formula  case  method  minimum C–Rh separation [Å]  Bader partial charge on the C solute [e]  additional expansion perpendicular to the boundary plane vs. the clean boundary [Å]
C at the Σ5 (210)[001] symmetric tilt grain boundary in fcc Rh  interstitial, 1.24 solute atoms per nm²  r2SCAN  2.00  -0.59  0.06